{"compound": "ordered Mg4AuCu2Al0.5Ga0.5", "space_group": "P2/m, #10", "method": "DFT (PBEsol)", "E_form [eV/atom]": -0.19}
{"compound": "Ti2Sn", "space_group": "I4/mmm, #139", "method": "vdW-DF2", "remark": "doubtful: it includes the strain energy of another functional's geometry", "E_form [eV/atom]": -0.04}
{"compound": "VWMoPd", "space_group": "I4mm, #107", "method": "r2SCAN+SOC", "remark": "doubtful: it includes the strain energy of another functional's geometry", "E_form [eV/atom]": -0.03}
{"compound": "ordered RbCl0.2I0.8", "space_group": "Immm, #71", "method": "DFT (PBEsol)", "E_form [eV/atom]": -1.71}
{"compound": "CdSiPAs", "space_group": "I212121, #24", "method": "PET-OMat-S+D3(BJ) (machine-learned potential)", "E_form [eV/atom]": -0.12}
{"compound": "Ti2Pt3Se10", "space_group": "C2/m, #12", "method": "SevenNet-l3i5 (machine-learned potential)", "remark": "doubtful: it includes the strain energy of another functional's geometry", "E_form [eV/atom]": -0.67}
{"compound": "TiW2CrN2", "space_group": "P4mm", "method": "r2SCAN meta-GGA", "E_form [eV/atom]": -0.68}
{"compound": "CsTl2NbTe3Se", "space_group": "Cm", "method": "HSE06 hybrid DFT", "E_form [eV/atom]": -0.67}